DFT results

| Formula | Case | Method | Remark | Result |
|---|---|---|---|---|
| m-ZrO2(-111) fluorinated to 18.0 F per nm² | ligand transfer F* + SiCl2(CH3)2 → Cl* + SiFCl(CH3)2, which hands Cl to a top Zr atom (originally bonded to 5 F and 3 O), 1.33 nm² cell | r²SCAN+rVV10 | this method missed its lab check on barriers; the product has a lower form; the starting site has a lower form; the surface is metastable, as it has a lower form | overall activation energy with desorption included, taken as the largest climb from any state to a later one 1.29 eV |
| polar orthorhombic (Pca21) HfO2 with Ca on 3.12% of the cation sites and compensating vacancies on 1.56% of the O sites | (001) film at +3% biaxial strain, one quasi-random Hf31CaO63 cell, uniform polarization reversal with the polar and spacer layers swapping roles | r²SCAN+rVV10 | not checked against measurements | total energy change on polarization reversal with the dopant configuration frozen 6.2 meV per formula unit; c-axis spontaneous polarization, half the polarization change on switching 37.8 μC/cm² |